Calculated properties

formula  symmetry  functional  spin-splitting energy ΔE (VB) [meV]  k-linear spin-splitting coefficient of the valence band [eV Å]  conduction-band spin splitting [meV]  conduction band spin splitting parameter αc [eV Å]
rhombohedral HgTiO3  R-3c, rhombohedral  r2SCAN+SOC  0.00  0.00  0.00  0.00
monoclinic Na2BaCeCl8  P2/m, monoclinic  r2SCAN+SOC  0.00  0.00  0.00  0.00